Within r2SCAN meta-GGA, an O atom (bonded to 2 Ga and 1 Zn; 3.44 Å from the defect) at interstitial H (charge +1; as a hydroxyl; nearest metals Ga at 2.3 Å, Ga at 2.6 Å, In at 2.7 Å, Ga at 2.9 Å and Ga at 3.1 Å) in a-InGaZnO4 at a low density of 4.75 g/cm³ (remark: not checked against measurements; a learned potential made the glass; includes a lasting rearrangement of the glass; without the cell's charged background, about 0.2 eV higher per unit of positive charge; with the core hole its sign may differ) is found to have an initial-state ΔBE(O 1s) vs. the O mean in the defect-free film of 0.01 eV and an initial-state O 1s core-level binding energy shift relative to the same atom in the defect-free structure of 0.34 eV.